Computed values

crystal; space group; system; method; E_vac − E_F [eV]
Y6In2O; Fm-3m; (110) surface, ending in half a plane of Y over Y2In2O; r²SCAN; 3.23